First-principles data

When monoclinic GeSi2O6 (#5) is calculated with CHGNet 0.3.0 (machine-learned potential), the atomic volume is 13.8 Å3/atom.
We ran DFT-r2SCAN on tetragonal yttrium tantalate (YTaO4) (#115) and found that its calculated band gap is 2.83 eV. In experiments on YTaO4 (phase not stated), the optical gap is 5.0 eV (luminescence excitation spectrum).
We ran DFT-PBE on gamma-yttrium disilicate and found that its Voigt–Reuss–Hill shear modulus is 62.64 GPa, its modulus of elasticity (Hill average) is 162.2 GPa, its relative total energy (P21/m phase taken as zero) is -7.48 meV per atom, its Poisson's ratio (Hill) is 0.295 and its longitudinal wave velocity of the polycrystalline aggregate is 7.378 km s⁻¹. Experimentally, it has a shear modulus of 61 GPa (γ, ceramic), a Young's modulus of 155 GPa (γ, ceramic) and a Poisson's ratio of 0.27 (γ, ceramic).
We ran HSE06@PBE on alpha-quartz silica (#152) (biaxially strained by +2.4% in the (0001) plane) and found that its calculated band gap is 7.54 eV. Experiment gives unstrained SiO2 (quartz, P3121) a band gap of 9.0 eV (approximate).